Simulation summary

Crystal, Space group, System, Method, Calculated band gap [eV], experiment
Al2NP, No. 160, (0001) plane strained biaxially by -2.4%, LDA (VWN), 0.0, -
w-boron nitride, -, -, mBJ, 6.7, BN (phase not stated): band gap 6.0 eV